First-principles data

Task: estimate the MVS result for monoclinic ordered Sn$_{0.25}$Ge$_{0.75}$S$_{0.75}$Te$_{0.25}$ (Pm, #6).
Answer: theoretical band gap 0.8 eV